Computed values

(010)-oriented TaNb₂Mo₃ surface (#38), 8.0 Å thin film / MS-B86bl / theoretical Eg: 0.00 eV
Ba₂MgAu₄Ge₃ (#115), point defect Mgᵢ⁰, periodic cell with 30 atoms / r2SCAN+SOC / density of states N(E) averaged over approximately EF ± 0.4 eV: 0.367 states/eV per atom
(112̄0)-oriented CdInAsS surface (#160), 6.3 Å thin film / r2SCAN+SOC (remark: doubtful: it includes the strain energy of another functional's geometry) / surface energy γ: 0.53 J/m2
Nb₂VAu₂ (#139), point defect Mn_V, on 1 of 5 sublattice sites / HSE06 hybrid DFT / substitution energy E_sub: 1.76 eV
Rh2Pd (I4/mmm), Ni substituting for Rh, 1 in 18 / HSE06 hybrid DFT / spin polarisation in the vicinity of the Fermi level: -50.78 % / net spin magnetic moment per cell: 28.36 Bohr magnetons / largest on-site spin moment: 1.471 Bohr magnetons
ZrTi₃Te₁₂ (#8) / HSE06+D3(BJ) (remark: doubtful: it includes the strain energy of another functional's geometry) / ΔH_mix relative to ZrTe₃ (P21/m) and TiTe₃ (P21/m): 7.287 meV atom⁻¹
Ag2Ga2TeSe3 (Fmm2) / PET-MAD-S 1.6 (machine-learned potential) / V/N: 26.1 Å³/atom
hexagonal WSi₂ / revM06 / theoretical largest eigenvalue gap in the neighborhood of the Fermi level: 1.876 eV / theoretical gap between the highest occupied and lowest unoccupied levels: 1.876 eV [measured: WSi2 (hexagonal, P6222): band gap = 0.4 eV (film, thermal gap from intrinsic region above 800 K, metastable phase, sheet resistivity vs temperature)]
Cs₂AgAuBr₆ (#139) / DFT (PBEsol) / hole eff. mass (directional harmonic avg.): 0.238 m₀
Nb8Pd (Fmmm), (001) surface, 20.6 Å film / DFT (PBEsol) / surface energy γ: 2.66 J/m2
Co₉B₂Si₄ (#121), point defect V_Co⁰ (4-fold site), periodic cell with 30 atoms / PBEsol+DMFT / largest screened d-shell local moment in the paramagnetic phase: 0.279 Bohr magnetons / largest instantaneous d-shell moment m_inst: 1.416 Bohr magnetons
Cs₂RuO₂Cl₄ (#139) / HSE06 hybrid DFT / V/N: 30.7 Å³/atom
Sc3Ir2NiSn3 (P31m), neutral Sc-on-Ir antisite, 27-atom cell / r2SCAN meta-GGA / density of states N(E) averaged over approximately EF ± 0.4 eV: 0.376 states/eV per atom
InSb₂S₄F, point defect As_Sb (5-fold site) in a sheet, on 1 of 8 sublattice sites / HISS (remark: doubtful) / electron affinity χ: 3.81 eV
(101̄1)-oriented BaCa₂Mg₂Sn₂ surface (#166), 8.7 Å thin film / HSE06 hybrid DFT (remark: doubtful: it includes the strain energy of another functional's geometry) / surface energy γ: 0.74 J/m2
(100)-oriented MgLaPd₂Zn surface (#119), 8.0 Å thin film / r2SCAN+SOC / work function Φ: 3.59 eV